{"compound": "AgIrW2", "space_group": "Pmm2", "method": "LDA", "near-Fermi-level density of states (DOS, window half-width ≈ 0.2 eV) [states/eV per atom]": 0.656, "average Fermi velocity [10⁵ m/s]": 3.969}